Within HSE12, ZrSe (space group No. 63) is found to have a D(E) averaged from about 0.4 eV below to about 0.4 eV above EF of 0.277 states/eV per atom.
BaMgGe (space group No. 129) was studied in SG4, where its D(E) averaged from about 0.4 eV below to about 0.4 eV above EF equals 0.191 states/eV per atom.
Ti3V2WRh3Ga3 (space group No. 44) was studied in r²SCAN+D3(BJ), where its D(E) averaged from about 0.4 eV below to about 0.4 eV above EF equals 0.379 states/eV per atom, its spin polarisation near the Fermi level equals -46.01 %, its largest local magnetic moment (spin contribution) equals 2.484 μB and its energy of mixing ΔE_mix (reference states: TiVRhGa and TiWRhGa, both in space group F-43m) equals -5.252 meV atom⁻¹.
Within PBEsol, TiAgGa (space group No. 38) (remark: doubtful: the average over energy may be far from the value at the Fermi level itself, and can even change the other way) is found to have a D(E) averaged from about 0.4 eV below to about 0.4 eV above EF of 0.765 states/eV per atom.
NbReMo2Se8 (space group Pmm2) (+1.5% biaxial strain in the (010) plane) was studied in TM, where its D(E) averaged from about 0.4 eV below to about 0.4 eV above EF equals 0.422 states/eV per atom.
Within BEEF-vdW, Cd3In3Bi3SeS2 (space group Cm) is found to have a D(E) averaged from about 0.4 eV below to about 0.4 eV above EF of 0.121 states/eV per atom.
Zr5MoC2N4 (space group No. 187) was studied in LDA, where its D(E) averaged from about 0.4 eV below to about 0.4 eV above EF equals 0.381 states/eV per atom.
Within LDA, VMo2P3 (space group No. 155) is found to have a D(E) averaged from about 0.4 eV below to about 0.4 eV above EF of 0.496 states/eV per atom and an energy of mixing ΔE_mix (reference states: MoP and VP, both in space group P-6m2) of -6.020 meV atom⁻¹.
Within HSE12s, Ti6TaSiC4 (space group No. 187) is found to have a D(E) averaged from about 0.4 eV below to about 0.4 eV above EF of 0.377 states/eV per atom.
ZrFe5 (space group No. 216) was studied in r2SCAN, where its D(E) averaged from about 0.4 eV below to about 0.4 eV above EF equals 0.396 states/eV per atom, its spin polarisation near the Fermi level equals -24.70 %, its max. Γ phonon freq. (computed cell) equals 396.2 cm⁻¹ and its largest local magnetic moment (spin contribution) equals 3.061 μB.
SrZn2GeSi (space group No. 42) was studied in PBEsol, where its D(E) averaged from about 0.4 eV below to about 0.4 eV above EF equals 0.222 states/eV per atom.
Within LDA, NbFeIr6 (space group No. 187) (remark: not the ground state) is found to have a D(E) averaged from about 0.4 eV below to about 0.4 eV above EF of 0.803 states/eV per atom, a spin polarisation near the Fermi level of 24.08 % and a largest local magnetic moment (spin contribution) of 2.541 μB.
Within PBEsol, IrRu (space group No. 51) is found to have a D(E) averaged from about 0.4 eV below to about 0.4 eV above EF of 0.940 states/eV per atom, a Voigt–Reuss–Hill shear modulus of 180.1 GPa, a Young's modulus E in the Hill approximation of 465.3 GPa, a max. Γ phonon freq. (computed cell) of 243.3 cm⁻¹, a ΔE_mix vs. P63/mmc Ru and P63/mmc Ir of -89.19 meV atom⁻¹ and a Poisson's ratio (Hill) of 0.292.
ordered PbGe1.5Si1.5 (space group No. 6) was studied in AM05, where its D(E) averaged from about 0.4 eV below to about 0.4 eV above EF equals 0.143 states/eV per atom.
HfPd3 (space group No. 221) was studied in r2SCAN, where its D(E) averaged from about 0.4 eV below to about 0.4 eV above EF equals 0.393 states/eV per atom and its max. Γ phonon freq. (computed cell) equals 213.0 cm⁻¹.
Within PBEsol, ordered Sn0.4Si0.2Ge0.4 (space group No. 160) is found to have a D(E) averaged from about 0.4 eV below to about 0.4 eV above EF of 0.084 states/eV per atom, a max. Γ phonon freq. (computed cell) of 369.4 cm⁻¹ and an energy of mixing ΔE_mix (reference states: Sn2Si3 and Sn2Ge3, both in space group R3m) of 2.361 meV atom⁻¹.